{"formula": "FeCoAs (0001) surface", "sg": "P-62m", "case": "terminated by Fe3As over Co3As2", "xc": "DFT-r2SCAN", "electron work function [eV]": 4.36}